When an ultrathin sheet of monoclinic AgCuI2 (No. 11) (2-layer-thick film) is calculated with PBE+D3(BJ), the average nearest-neighbour interatomic distance is 2.705 Å, the thickness d from the bottommost to the topmost atom is 10.00 Å and the average interlayer distance d is 6.210 Å.